Calculated properties

| formula | symmetry | functional | remark | mixing enthalpy with respect to Amm2 Ge₃Si₅ and Amm2 C₃Si₅ [meV per atom] |
|---|---|---|---|---|
| GeC2Si5 | Amm2 | DFT-PBE | doubtful: it includes the strain energy of another functional's geometry | 168.3 |